1T-TiTe$_2$ by r2SCAN+rVV10 => shear modulus 21 GPa, Young's modulus 50 GPa
Sc2V3O8 (C2/m) by DFT (r2SCAN) => shear modulus 77 GPa, Young's modulus 203 GPa
AgCa$_2$Ge$_2$ (C2/m, No. 12) by DFT (r2SCAN) => shear modulus 37 GPa, Young's modulus 92 GPa
AlInCu$_2$Se$_2$S$_2$ (P1, No. 1) by DFT (r2SCAN) => shear modulus 29 GPa, Young's modulus 77 GPa
CuGeAsS (Pmn2$_1$, No. 31) by r2SCAN+rVV10 => shear modulus 39 GPa, Young's modulus 102 GPa
GaLaSr$_2$O$_5$ (Pna2$_1$, No. 33) by DFT (r2SCAN) => shear modulus 50 GPa, Young's modulus 124 GPa
CeRuRh (Imma) by DFT (r2SCAN) => shear modulus 41 GPa, Young's modulus 114 GPa
SrGa2 (P6/mmm) by DFT (r2SCAN) => shear modulus 37 GPa, Young's modulus 88 GPa